DFT results

| compound | symmetry | case | method | largest lasting moment of a d shell in the paramagnet [μB] | largest instantaneous moment of a d shell [μB] | mass enhancement of the quasiparticles |
|---|---|---|---|---|---|---|
| orthorhombic Co4Ni3 (110) | Immm | 4.0 Å thick film | PBEsol+DMFT | 1.234 | 1.744 | 2.954 |